First-principles data

tetragonal YScN2 (P4/mmm, No. 123) was studied in r2SCAN (remark: doubtful), where its conduction-band effective mass equals 0.23 m0. orthorhombic B3P2N (Cmc21, No. 36) was studied in PBE, where its conduction-band effective mass equals 0.37 m0. Within LDA, a 2D sheet of beta-GaS (4L) is found to have a conduction-band effective mass of 0.47 m0. A 2D sheet of trigonal Sb2S3 (P-3m1, No. 164) (1-layer slab) was studied in PBE+D3(BJ), where its conduction-band effective mass equals 0.16 m0. Within r2SCAN, monoclinic InGaAlAs3 (Pm, No. 6) is found to have a conduction-band effective mass of 0.07 m0. monoclinic LaYNb2O8 (C2, No. 5) was studied in PBEsol (remark: doubtful), where its conduction-band effective mass equals 1.26 m0. Within PBEsol, rhombohedral InGaAl2S6 (R3, No. 146) is found to have a conduction-band effective mass of 0.15 m0. rhombohedral InScGa2O6 (R3, No. 146) was studied in PBEsol, where its conduction-band effective mass equals 0.30 m0. Within PBEsol, orthorhombic SnGeSi2O8 (Imm2, No. 44) is found to have a conduction-band effective mass of 0.30 m0. Within PBEsol, InGaScAlO6 (Cm) is found to have a conduction-band effective mass of 0.34 m0. Within PBE+D3(BJ), monoclinic CdZnCl4 (C2/m, No. 12) is found to have a conduction-band effective mass of 0.38 m0. Within PBE, Sn3Ge3Se2STe3 (Cm) (remark: doubtful: the gap is so narrow that the bands may be inverted) is found to have a conduction-band effective mass of 0.13 m0. rhombohedral In2AlGaS6 (R3, No. 146) was studied in PBE, where its conduction-band effective mass equals 0.09 m0. Within r²SCAN+D3(BJ), a sheet of Ga4SeS3 (Cm) (2 layers) is found to have a conduction-band effective mass of 0.24 m0. rhombohedral Cd3HgZn4Se8 (R3m, No. 160) was studied in PBE, where its conduction-band effective mass equals 0.05 m0. monoclinic LaYTaNbO8 (C2, No. 5) was studied in PBEsol, where its conduction-band effective mass equals 2.21 m0.